Calculated properties

| Formula | Symmetry | Theory | Heat of formation [eV/atom] |
|---|---|---|---|
| CrNbW2 | F-43m | r2SCAN meta-GGA | 0.08 |